Calculated properties

## amorphous In-Ga-Zn-O (In:Ga:Zn = 2:1:1), In atom (bonded to 6 O; 3.91 Å from the defect) at an O vacancy (charge 0; the missing O was bonded to 1 In, 1 Ga and 1 Zn; nearest metals Ga at 1.4 Å, In at 1.8 Å, Zn at 2.0 Å, In at 3.6 Å and In at 3.8 Å)
LAK on r²SCAN geometries results
remark: such values missed their lab check, which had only other elements; a learned potential made the glass
quadrupole coupling constant C_Q of ¹¹⁵In: -107 MHz

## amorphous InGaZnO4 (a-InGaZnO4), In atom (bonded to 5 O; to 6 O without the defect; 2.48 Å from the defect) at an O vacancy (charge +2; the missing O was bonded to 1 In, 1 Ga and 1 Zn; nearest metals Zn at 2.0 Å, Ga at 2.3 Å, In at 2.5 Å, Ga at 3.1 Å and Ga at 3.3 Å)
LAK on r²SCAN geometries results
remark: such values missed their lab check, which had only other elements; a learned potential made the glass
quadrupole coupling constant C_Q of ¹¹⁵In: 331 MHz

## amorphous In-Ga-Zn-O (In:Ga:Zn = 2:1:2), In atom (bonded to 5 O; 3.84 Å from the defect) at an O vacancy holding two H (charge +2; as one H on metal and a hydroxyl; the missing O was bonded to 2 In and 2 Zn; nearest metals In at 2.2 Å, In at 2.6 Å, Zn at 2.7 Å, Zn at 3.0 Å and In at 3.8 Å)
r²SCAN results
remark: such values missed their lab check, which had only other elements; a learned potential made the glass; the structure isn't a minimum in HSE06
quadrupole coupling constant C_Q of ¹¹⁵In: 116 MHz
quadrupole asymmetry parameter η: 0.61

## amorphous In-Ga oxide (In:Ga = 3:1), In atom (bonded to 6 O; 2.45 Å from the defect) at interstitial H (charge -1; as H on metal; nearest metals Ga at 1.5 Å, In at 2.3 Å, In at 2.5 Å, In at 3.3 Å and Ga at 3.4 Å)
r²SCAN results
remark: such values missed their lab check, which had only other elements; a learned potential made the glass; usually not the lowest form at this charge; includes a lasting rearrangement of the glass
quadrupole coupling constant C_Q of ¹¹⁵In: -263 MHz
quadrupole asymmetry parameter η: 0.12

## amorphous In-Ga oxide (In:Ga = 1:1), In atom (bonded to 5 O; to 6 O without the defect; 2.35 Å from the defect) at an O vacancy (charge +2; the missing O was bonded to 2 In and 1 Ga; nearest metals In at 2.1 Å, In at 2.4 Å, Ga at 2.6 Å, Ga at 3.6 Å and In at 3.7 Å)
LAK on r²SCAN geometries results
remark: such values missed their lab check, which had only other elements; a learned potential made the glass; includes a lasting rearrangement of the glass
quadrupole coupling constant C_Q of ¹¹⁵In: 206 MHz

## amorphous In-Ga-Zn oxide (In:Ga:Zn = 10:1:1), In atom (bonded to 5 O at 2.04 to 2.43 Å), defect-free, quenched sample 4
r²SCAN with semicore states results
remark: such values missed their lab check, which had only other elements; a learned potential made the glass
quadrupole coupling constant C_Q of ¹¹⁵In: 257 MHz

## amorphous In-Ga-Zn-O (In:Ga:Zn = 3:1:2), In atom (bonded to 4 O at 2.03 to 2.07 Å), defect-free, quenched sample 3
LAK on r²SCAN geometries results
remark: such values missed their lab check, which had only other elements; a learned potential made the glass
quadrupole coupling constant C_Q of ¹¹⁵In: -124 MHz

## amorphous InZnO_x (In/Zn = 5/1), In atom (bonded to 6 O at 2.13 to 2.32 Å) (the higher in coupling of 2 such), defect-free, quenched sample 1
LAK on r²SCAN geometries results
remark: such values missed their lab check, which had only other elements; a learned potential made the glass
quadrupole coupling constant C_Q of ¹¹⁵In: -148 MHz